DFT results

isolated slab with 6 metal-atom layers built from bulk ferroelectric Pca21 HfO2 in the (100) orientation, bulk P along [001], H2O surface density of 2 per 25 Å² on each of the two faces
functional: r²SCAN+rVV10
remark: not checked against measurements; the bare film is only metastable; sensitive to the arrangement of H
ionisation energy minus that of the adsorbate-free film (taken from the bulk valence band edge, mean of both sides): -1.81 eV

α-quartz SiO2 [P3221], Zr on Si's site next to interstitial Li, in its lowest form at each charge
functional: HSE06
remark: the supercell may bias an open shell's anisotropy; not checked against measurements
ΔE^f (q = 0, hydrostatic, ΔV/V0 = -1.5%): 146 meV
ΔE^f (q = 0, hydrostatic, ΔV/V0 = +1.5%): -147 meV
change in defect formation energy at -1% strain under uniaxial stress along [100] for charge state 0, most favorable orientation: 48 meV
change in defect formation energy at +1% strain under uniaxial stress along [100] for charge state 0, most favorable orientation: -160 meV